Calculated properties

Compound & Symmetry & Theory & Enthalpy of formation [eV/atom] \\
\hline
ordered HgS$_{0.5}$Se$_{0.5}$ & Pmc2$_{1}$ & PET-MAD-S 1.6 (machine-learned potential) & -0.24 \\